ordered Ta₀.₈Nb₀.₂Ir [P4/mmm] / DFT-PBEsol / density of states within about 0.2 eV of the Fermi energy 0.765 states/eV per atom / Hill shear modulus 125.8 GPa / Young's modulus (Voigt–Reuss–Hill average) 330.5 GPa / elastic tensor component C11 499.3 GPa / elastic tensor component C12 151.4 GPa / elastic tensor component C13 215.4 GPa
MnB(001) slab [Cmcm], 17.6 Å film / HSEsol / work function Φ 4.5 eV
La₂SrP₂N₆ [P1̄], neutral La vacancy (V(La)), 33-atom cell / DFT-PBEsol / calculated largest Eg near the Fermi energy 2.355 eV / calculated HOMO-LUMO energy gap ΔEHL 0.000 eV
TcF₂Cl₂ [Cmmm], neutral Tc vacancy (V(Tc)), 30-atom cell, from the pure elements / rev-vdW-DF2 (remark: doubtful: it includes the strain energy of another functional's geometry) / formation energy E_f 5.7 eV
CuBS2 [I-42d] / DFT-PBEsol / Hill shear modulus 67.34 GPa / Young's modulus (Voigt–Reuss–Hill average) 171.8 GPa / elastic tensor component C11 191.1 GPa / elastic tensor component C12 98.73 GPa / elastic tensor component C13 97.28 GPa / elastic tensor component C33 180.2 GPa
IrFe₃ [P4/mmm], neutral Ir on the Fe site (Ir(Fe)) (next to 4 Fe and 4 Ir), 32-atom cell / DFT (r2SCAN) / density of states within about 0.4 eV of the Fermi energy 0.497 states/eV per atom / spin polarisation of the electronic states near the Fermi level -24.72 % / net spin magnetic moment per cell 73.57 μB / maximum local spin moment 2.999 μB
Y2C, (001) film, about 8 Å thick / MS0 / work function Φ 2.8 eV
VRh [P4/mmm], Fe substituting for V, 1 in 16 / DFT-PBEsol / lattice parameter a 2.693 Å / c lattice constant 3.617 Å / ⟨d⟩ from the doped site to its 12 NNs 2.597 Å / relative change in mean atomic volume -0.515 %
ordered CdS₀.₃₇₅Se₀.₆₂₅ [P3m1] / DD-PBE0 / calculated largest Eg near the Fermi energy 1.752 eV / calculated HOMO-LUMO energy gap ΔEHL 1.752 eV
PbZrO3 [Pbam], S substituting for O (site 5 of 5), 1 in 24 / DFT-PBEsol / calculated largest Eg near the Fermi energy 2.431 eV / calculated HOMO-LUMO energy gap ΔEHL 2.431 eV
FeSeO(010) slab [P2₁/c], 10.3 Å film / DFT-PBEsol / ⟨dNN⟩ 1.939 Å / height difference between the highest and lowest nuclei in the film 11.54 Å / shortest interatomic distance 1.816 Å
PtMn₃Nb₂ [R3̄m], Pt-site Au (Au(Pt)), 1 in 4 / DFT-PBEsol / substitution energy E_sub 1.4 eV
CaSiO₃ [Cmcm] / mBEEF / electron band mass 0.73 mₑ
Ga₂Zn₂Au₂Ca [R3̄m] / DFT (LDA) / density of states within about 0.4 eV of the Fermi energy 0.363 states/eV per atom
TaRhAl2 [P4/mmm], (110) surface, 8.3 Å film / DFT (r2SCAN) / γ_surf 2.2 J/m2
NiRbBr₃(101̄0) slab [P6₃/mmc], 12.5 Å film / optPBE-vdW (remark: not the ground state) / maximum local spin moment 1.377 μB
Pb₃Ca₂As₃O₁₂Cl [P6₃/m] / GW (G₀W₀@r²SCAN) / calculated band-gap energy 5.2 eV
Zn₂Y₃Si₄ [C2/m], neutral Y on the Zn site (Y(Zn)), 27-atom cell / HISS / density of states within about 0.4 eV of the Fermi energy 0.268 states/eV per atom
FeZr₂Si₂(010) slab [C2/m], 3.9 Å film / DFT (r2SCAN) / density of states within about 0.2 eV of the Fermi energy 0.933 states/eV per atom
CoKRb₂H₆ [Fm3̄m], neutral native H interstitial (Hᵢ), 40-atom cell, from the pure elements / DFT (LDA) (remark: doubtful: it includes the strain energy of another functional's geometry) / formation energy E_f 0.7 eV
Ga6PAs2Sb3 [P1], Si substituting for Sb (site 3 of 3), 1 in 6 / DFT-PBEsol / substitution energy E_sub 0.4 eV
W2NiP3 [C2/m], (100) surface, 18.2 Å film / rev-vdW-DF2 / density of states within about 0.2 eV of the Fermi energy 0.516 states/eV per atom
ordered Ge₀.₅Sn₀.₂₅Si₀.₂₅O₂ [P1̄] / HSE06@PBE / calculated band-gap energy 3.8 eV
PtRh₂Sc₃(110) slab [P4/mmm], 9.1 Å film / DFT-PBEsol (remark: doubtful) / density of states within about 0.2 eV of the Fermi energy 0.535 states/eV per atom